DFT results

Formula & Functional & Total dipole moment [D] & HOMO energy level [eV] & Calculated E$_{gap}$ (HOMO-LUMO) [eV] & Zero-point vibrational correction [kJ mol⁻¹] & Standard entropy S° at 298 K [J/(mol K)] & Strongest infrared absorption peak, harmonic wavenumber [1/cm] \\
\hline
gaseous Pt(CO)3(SMe2) & PBE0-D3(BJ) & 4.67 & -6.49 & 5.17 & 265.0 & 506 & 2100 \\